Computed values

1. monoclinic C5H4N4O (space group #14): r2SCAN+rVV10 electrons per atom (filled shells, N 2p) 3.2, band centre from the valence band top (filled shells, N 2p) -4.37 eV
2. tetragonal Y4Mg3Pd (space group #123): r2SCAN electrons per atom (filled shells, Y 4d) 2.3, band centre from the Fermi level (filled shells, Y 4d) -1.31 eV, electrons per atom (filled shells, Pd 4d) 9.3, band centre from the Fermi level (filled shells, Pd 4d) -3.28 eV
3. Sc3Ir7B2 (space group Cmmm): r2SCAN electrons per atom (filled shells, Sc 3d) 1.8, band centre from the Fermi level (filled shells, Sc 3d) -2.78 eV, electrons per atom (filled shells, Ir 5d) 8.0, band centre from the Fermi level (filled shells, Ir 5d) -3.26 eV, electrons per atom (filled shells, B 2p) 2.7, band centre from the Fermi level (filled shells, B 2p) -5.68 eV
4. orthorhombic DyPtGe2 (space group #71): r2SCAN electrons per atom (filled shells, Ge 4p) 2.8, band centre from the Fermi level (filled shells, Ge 4p) -3.80 eV
5. orthorhombic KIn(TeO3)2 (space group #62): r2SCAN electrons per atom (filled shells, Te 5s) 1.3, band centre from the valence band top (filled shells, Te 5s) -8.12 eV, electrons per atom (filled shells, Te 5p) 2.0, band centre from the valence band top (filled shells, Te 5p) -4.00 eV, electrons per atom (filled shells, O 2p) 5.0, band centre from the valence band top (filled shells, O 2p) -2.29 eV
6. monoclinic C2H7AgN6O (space group #14): r2SCAN+rVV10 electrons per atom (filled shells, Ag 4d) 9.8, band centre from the valence band top (filled shells, Ag 4d) -2.58 eV, electrons per atom (filled shells, C 2p) 2.6, band centre from the valence band top (filled shells, C 2p) -6.19 eV, electrons per atom (filled shells, O 2p) 5.0, band centre from the valence band top (filled shells, O 2p) -4.39 eV
7. monoclinic C4H5N9Zn (space group #14): r2SCAN+rVV10 electrons per atom (filled shells, Zn 3d) 9.9, band centre from the valence band top (filled shells, Zn 3d) -4.91 eV, electrons per atom (filled shells, C 2p) 2.6, band centre from the valence band top (filled shells, C 2p) -5.54 eV, electrons per atom (filled shells, N 2p) 3.4, band centre from the valence band top (filled shells, N 2p) -4.25 eV
8. orthorhombic NH4ScF4 (space group #62): r2SCAN+rVV10 electrons per atom (filled shells, N 2p) 4.2, band centre from the valence band top (filled shells, N 2p) -4.97 eV, electrons per atom (filled shells, H 1s) 0.4, band centre from the valence band top (filled shells, H 1s) -5.01 eV, electrons per atom (filled shells, Sc 3d) 1.0, band centre from the valence band top (filled shells, Sc 3d) -1.97 eV